Formula & Functional & Remark & ΔE of reaction with adsorbates at infinite separation [eV] \\
\hline
bond scission of adsorbed CHCHC that gives CCHC* and H* on rhodium (211) & RPBE//rev-vdW-DF2 & not checked against measurements & 0.50 \\